Relaxed structures from a DFT study of the aqueous oxidation of the Ge-Si bond of GeH(SiH3)2-SiH3 (a cluster model of SiGe) by H2O2 with F⁻; 3 further explicit waters, its parts already together, multistep oxidation

They can include metastable forms and fragments. Learned potentials proposed many of the starting structures.

The reactants' complex (1 F, 1 Ge, 18 H, 5 O and 3 Si atoms, charge -1, singlet), relaxed in B3LYP-D4 in a continuum of water:
28
pbc="F F F"
Si -2.216 -0.494 0.228
Ge -0.361 -1.309 -1.04
Si 1.173 -2.432 0.411
Si -1.146 -2.834 -2.706
O -0.324 2.627 -0.733
O -0.51 3.875 -0.025
F 1.912 1.858 0.187
O 3.312 0.167 -1.208
O 1.067 1.329 2.557
O -1.124 2.933 2.431
H -1.765 0.228 1.444
H -3.051 -1.648 0.656
H -3.061 0.418 -0.585
H 0.347 -0.135 -1.748
H 1.678 -1.517 1.466
H 2.328 -2.982 -0.344
H 0.467 -3.562 1.073
H -0.019 -3.343 -3.532
H -1.81 -3.994 -2.055
H -2.129 -2.177 -3.607
H 0.582 2.318 -0.406
H -0.801 3.568 0.879
H 2.677 -0.244 -1.813
H 2.764 0.808 -0.676
H 0.862 0.382 2.583
H 1.431 1.491 1.637
H -0.369 2.295 2.534
H -1.916 2.374 2.394

The products' complex (1 F, 1 Ge, 18 H, 5 O and 3 Si atoms, charge -1, singlet), relaxed in B3LYP-D4 in a continuum of water:
28
pbc="F F F"
Si 3.57 -1.108 0.435
Ge 1.817 -1.077 -1.204
Si 1.351 1.044 -2.218
Si -0.255 -3.045 0.173
O 0.275 -1.541 -0.271
O -1.987 0.042 -1.103
F -2.113 1.784 0.896
O -4.186 1.295 2.407
O -0.012 0.445 1.814
O -1.238 4.038 -0.097
H 3.368 -0.001 1.402
H 4.877 -0.937 -0.249
H 3.553 -2.405 1.158
H 1.982 -2.211 -2.241
H 2.622 1.535 -2.81
H 0.329 0.908 -3.283
H 0.889 1.999 -1.183
H 0.786 -3.752 0.96
H -1.472 -2.86 0.997
H -0.577 -3.857 -1.028
H -1.22 -0.504 -0.848
H -2.063 0.705 -0.372
H -3.393 1.469 1.831
H -4.186 0.337 2.542
H 0.099 -0.24 1.127
H -0.793 0.967 1.505
H -1.566 3.178 0.279
H -0.459 3.793 -0.618

An intermediate (1 F, 1 Ge, 18 H, 5 O and 3 Si atoms, charge -1, singlet), relaxed in B3LYP-D4 in a continuum of water:
28
pbc="F F F"
Si -2.048 -0.481 -3.997
Ge -0.526 0.502 -2.413
Si 1.099 -1.26 -2.207
Si -1.496 1.339 -0.138
O -0.276 -1.619 3.318
O -0.191 -1.777 1.885
F -2.137 1.874 1.443
O 2.349 -0.852 1.442
O 1.931 1.608 2.694
O -0.635 1.019 3.546
H -2.763 -1.646 -3.394
H -3.114 0.476 -4.422
H -1.431 -0.989 -5.259
H 0.259 1.512 -3.334
H 1.659 -1.806 -3.48
H 0.543 -2.431 -1.467
H 2.293 -0.818 -1.417
H -0.101 1.585 0.304
H -2.235 2.408 -0.857
H -2.116 0 0.015
H -0.471 -0.64 3.419
H 0.741 -1.504 1.692
H 2.536 -0.825 0.487
H 3.063 -1.387 1.824
H 1.892 2.291 2.008
H 2.135 0.776 2.209
H -1.225 1.342 2.83
H 0.269 1.303 3.268

An intermediate (1 F, 1 Ge, 18 H, 5 O and 3 Si atoms, charge -1, singlet), relaxed in B3LYP-D4 in a continuum of water:
28
pbc="F F F"
Si -1.342 -1.823 1.749
Ge -1.116 -1.163 -0.572
Si -2.592 0.737 -0.364
Si 0.025 -0.06 -3.466
O 2.188 -1.039 -0.232
O 2.779 0.054 -0.961
F 0.351 0.517 -4.981
O 2.296 -0.51 2.476
O 1.442 2.203 -0.11
O 0.707 1.706 2.462
H -0.397 -2.913 2.148
H -2.692 -2.321 2.164
H -1.044 -0.698 2.687
H -2.186 -2.188 -1.142
H -1.934 1.828 0.422
H -3.919 0.533 0.301
H -2.92 1.357 -1.687
H -1.354 -0.573 -3.565
H 0.16 1.121 -2.595
H 1.041 -1.104 -3.251
H 1.237 -1.074 -0.547
H 2.298 0.86 -0.605
H 1.943 -1.284 2.94
H 2.256 -0.746 1.518
H 1.116 2.061 0.817
H 0.641 2.229 -0.656
H 1.233 0.872 2.557
H -0.218 1.419 2.494

An intermediate (1 F, 1 Ge, 18 H, 5 O and 3 Si atoms, charge -1, singlet), relaxed in B3LYP-D4 in a continuum of water:
28
pbc="F F F"
Si 3.045 -0.01 1.538
Ge 1.225 1.525 1.848
Si 2.016 3.539 0.814
Si -0.837 0.527 0.808
O -2.819 0.151 -1.223
O -2.325 -0.474 -0.012
F -4.303 -0.795 1.332
O -1.402 -3.02 -0.403
O 0.791 -2.165 -1.811
O -1.041 -0.585 -3.136
H 3.028 -0.529 0.137
H 4.411 0.547 1.765
H 2.923 -1.203 2.425
H 1.261 1.849 3.379
H 2.211 3.332 -0.651
H 1.043 4.661 0.956
H 3.317 4.038 1.348
H -0.872 -0.622 1.757
H -0.15 0.454 -0.506
H -1.733 1.688 1.043
H -2.167 -0.155 -1.913
H -1.818 -2.126 -0.298
H -1.989 -3.504 -1.003
H -3.464 -0.655 0.765
H 0.073 -2.538 -1.241
H 1.342 -1.637 -1.211
H -0.33 -1.126 -2.708
H -1.435 -1.17 -3.8
